According to r²SCAN+rVV10, Sn3Te2I2 [R-3m] has a crystallographic density D$_{x}$ of 5.78 g/cm3, a decomposition energy (negative if stable) of 10 meV atom⁻¹ and a cohesive energy (E$_{coh}$) of 2.99 eV atom⁻¹.

According to DFT-PBEsol, Ga2TiF6 [R3m] has a crystallographic density D$_{x}$ of 2.80 g/cm3.

At the r²SCAN+rVV10 level, RbMo2SbO8 [C2/c] shows a crystallographic density D$_{x}$ of 4.48 g/cm3, a decomposition energy (negative if stable) of 57 meV atom⁻¹ and a cohesive energy (E$_{coh}$) of 5.21 eV atom⁻¹.

At the DFT-r2SCAN level, orthorhombic perovskite SrHfO$_{3}$ [Pnma] shows a crystallographic density D$_{x}$ of 7.64 g/cm3, a decomposition energy (negative if stable) of -49 meV atom⁻¹ and a cohesive energy (E$_{coh}$) of 6.99 eV atom⁻¹. When it is measured, the density is 7.6 g/cm³ (orthorhombic perovskite).

According to DFT-r2SCAN, baddeleyite-type NbON has a crystallographic density D$_{x}$ of 6.35 g/cm3, a decomposition energy (negative if stable) of -68 meV atom⁻¹ and a cohesive energy (E$_{coh}$) of 6.68 eV atom⁻¹.

According to r²SCAN+D4, NbSe2Cl2 [C2/m] has a crystallographic density D$_{x}$ of 4.49 g/cm3 and a decomposition energy (negative if stable) of -4 meV atom⁻¹.

According to optB86b-vdW, GeTe [P6$_{3}$mc] has a crystallographic density D$_{x}$ of 5.95 g/cm3. When GeTe (rhombohedral, R3m) is measured, the density is 6.19 g/cm³.

At the DFT-r2SCAN level, Au$_{3}$InBi$_{2}$ [P3m1] shows a crystallographic density D$_{x}$ of 12.36 g/cm3, a decomposition energy (negative if stable) of 30 meV atom⁻¹, a cohesive energy (E$_{coh}$) of 2.94 eV atom⁻¹ and a total DOS at the Fermi energy of 0.41 per eV per atom.

At the DFT-r2SCAN level, Li$_{2}$YIn [Fm-3m] shows a crystallographic density D$_{x}$ of 4.51 g/cm3, a cohesive energy (E$_{coh}$) of 2.80 eV atom⁻¹ and a total DOS at the Fermi energy of 0.215 per eV per atom.

At the DFT-r2SCAN level, CsRu$_{2}$As$_{2}$ [I4/mmm] shows a crystallographic density D$_{x}$ of 6.61 g/cm3, a decomposition energy (negative if stable) of -77 meV atom⁻¹, a cohesive energy (E$_{coh}$) of 4.30 eV atom⁻¹ and a total DOS at the Fermi energy of 0.56 per eV per atom.

At the DFT-r2SCAN level, MgP2H2F10 [P-1] shows a crystallographic density D$_{x}$ of 2.67 g/cm3, a decomposition energy (negative if stable) of 47 meV atom⁻¹ and a cohesive energy (E$_{coh}$) of 4.01 eV atom⁻¹.

At the DFT-r2SCAN level, Au$_{2}$O [Pn-3m] shows a crystallographic density D$_{x}$ of 12.88 g/cm3 and a cohesive energy (E$_{coh}$) of 3.17 eV atom⁻¹.

According to DFT-r2SCAN, NiSiTe [F-43m] has a crystallographic density D$_{x}$ of 6.44 g/cm3, a decomposition energy (negative if stable) of 489 meV atom⁻¹, a cohesive energy (E$_{coh}$) of 3.69 eV atom⁻¹ and a total DOS at the Fermi energy of 0.16 per eV per atom.

According to DFT-r2SCAN, rhombohedral perovskite BaCeO$_{3}$ has a crystallographic density D$_{x}$ of 6.30 g/cm3, a decomposition energy (negative if stable) of -36 meV atom⁻¹ and a cohesive energy (E$_{coh}$) of 6.33 eV atom⁻¹. Experiment gives BaCeO3 (perovskite type, Pnma) a density of 6.355 g/cm³ (X-ray cell volume).

At the DFT-r2SCAN level, Hf$_{2}$TcRh [Fm-3m] shows a crystallographic density D$_{x}$ of 13.55 g/cm3, a decomposition energy (negative if stable) of 12 meV atom⁻¹, a cohesive energy (E$_{coh}$) of 6.93 eV atom⁻¹ and a total DOS at the Fermi energy of 0.35 per eV per atom.

According to DFT-r2SCAN, Ta$_{2}$RuH [I4/mcm] has a crystallographic density D$_{x}$ of 14.49 g/cm3, a decomposition energy (negative if stable) of 113 meV atom⁻¹, a cohesive energy (E$_{coh}$) of 6.34 eV atom⁻¹ and a total DOS at the Fermi energy of 0.67 per eV per atom.

According to optB86b-vdW, wolframite InTaO$_{4}$ [P2/c] has a crystallographic density D$_{x}$ of 8.14 g/cm3 and a decomposition energy (negative if stable) of -48 meV atom⁻¹.

At the r²SCAN+rVV10 level, Na$_{2}$SrZnSb$_{2}$ [Pmc2$_{1}$] shows a crystallographic density D$_{x}$ of 4.45 g/cm3, a decomposition energy (negative if stable) of -9 meV atom⁻¹ and a cohesive energy (E$_{coh}$) of 2.64 eV atom⁻¹.

According to DFT-r2SCAN, BiPtSe [P2$_{1}$3] has a crystallographic density D$_{x}$ of 11.66 g/cm3, a decomposition energy (negative if stable) of -22 meV atom⁻¹, a cohesive energy (E$_{coh}$) of 3.89 eV atom⁻¹ and a total DOS at the Fermi energy of 0.47 per eV per atom.

According to DFT-r2SCAN, HfTiZn$_{2}$Al$_{4}$ [P4/mmm] has a crystallographic density D$_{x}$ of 6.14 g/cm3, a decomposition energy (negative if stable) of 7 meV atom⁻¹, a cohesive energy (E$_{coh}$) of 3.96 eV atom⁻¹ and a total DOS at the Fermi energy of 0.26 per eV per atom.

At the DFT-r2SCAN level, PtCu$_{3}$Al$_{8}$ [Pm-3m] shows a crystallographic density D$_{x}$ of 5.17 g/cm3, a decomposition energy (negative if stable) of 0 meV atom⁻¹, a cohesive energy (E$_{coh}$) of 4.24 eV atom⁻¹ and a total DOS at the Fermi energy of 0.29 per eV per atom.

According to r²SCAN+rVV10, KInP$_{2}$S$_{6}$ [R3] has a crystallographic density D$_{x}$ of 2.49 g/cm3 and a cohesive energy (E$_{coh}$) of 3.59 eV atom⁻¹.

According to r²SCAN+rVV10, PdTl2Po2 [Pbam] has a crystallographic density D$_{x}$ of 10.23 g/cm3, a decomposition energy (negative if stable) of 21 meV atom⁻¹, a cohesive energy (E$_{coh}$) of 3.06 eV atom⁻¹ and a total DOS at the Fermi energy of 0.30 per eV per atom.

According to r²SCAN+rVV10, NH$_{3}$OF$_{4}$ [P1] (spin-unpolarized) has a crystallographic density D$_{x}$ of 1.96 g/cm3 and a cohesive energy (E$_{coh}$) of 3.32 eV atom⁻¹.

According to r²SCAN+rVV10, RbNa$_{2}$Nb$_{3}$O$_{9}$ [Pmc2$_{1}$] has a crystallographic density D$_{x}$ of 4.86 g/cm3, a decomposition energy (negative if stable) of 18 meV atom⁻¹ and a cohesive energy (E$_{coh}$) of 6.03 eV atom⁻¹.

According to DFT-r2SCAN, Ru$_{3}$P$_{2}$ [P-3m1] has a crystallographic density D$_{x}$ of 8.81 g/cm3, a decomposition energy (negative if stable) of -40 meV atom⁻¹, a cohesive energy (E$_{coh}$) of 5.68 eV atom⁻¹ and a total DOS at the Fermi energy of 0.44 per eV per atom.

At the DFT-r2SCAN level, ULuC2 [R-3m, no. 166] shows a crystallographic density D$_{x}$ of 11.81 g/cm3, a decomposition energy (negative if stable) of -15 meV atom⁻¹, a cohesive energy (E$_{coh}$) of 6.74 eV atom⁻¹ and a total DOS at the Fermi energy of 0.32 per eV per atom.

At the r²SCAN+rVV10 level, TlMo$_{3}$Se$_{3}$ [P6$_{3}$/m] shows a crystallographic density D$_{x}$ of 7.73 g/cm3 and a cohesive energy (E$_{coh}$) of 4.64 eV atom⁻¹.

At the DFT-r2SCAN level, BaBeSi3O8 [P3] shows a crystallographic density D$_{x}$ of 3.33 g/cm3 and a cohesive energy (E$_{coh}$) of 6.38 eV atom⁻¹.

According to DFT-r2SCAN, Pt3CuAl8 [Pm-3m] has a crystallographic density D$_{x}$ of 7.11 g/cm3, a decomposition energy (negative if stable) of 4 meV atom⁻¹, a cohesive energy (E$_{coh}$) of 4.91 eV atom⁻¹ and a total DOS at the Fermi energy of 0.37 per eV per atom.

According to r²SCAN+rVV10, NaBaAs [F-43m] has a crystallographic density D$_{x}$ of 3.77 g/cm3, a decomposition energy (negative if stable) of 68 meV atom⁻¹ and a cohesive energy (E$_{coh}$) of 3.15 eV atom⁻¹.

At the DFT-r2SCAN level, RbNaNb$_{2}$O$_{6}$ [R3m] shows a crystallographic density D$_{x}$ of 4.96 g/cm3, a decomposition energy (negative if stable) of 37 meV atom⁻¹ and a cohesive energy (E$_{coh}$) of 5.87 eV atom⁻¹.